Simulation summary

Task: estimate the LAK on r²SCAN geometries result for an O atom (bonded to 1 In, 2 Ga and 1 Zn; to 1 In and 2 Ga without the defect; 3.48 Å from the defect) at an O vacancy holding two H (charge +2; as one H on metal and a hydroxyl; the missing O was bonded to 1 In and 2 Ga; nearest metals Ga at 1.9 Å, Ga at 2.1 Å, In at 2.3 Å, Zn at 2.9 Å and Zn at 3.1 Å) in amorphous InGaZnO4 (remark: such values missed their lab check; a learned potential made the glass; includes a lasting rearrangement of the glass).
Answer: ¹⁷O quadrupole coupling constant (C_Q) 4.05 MHz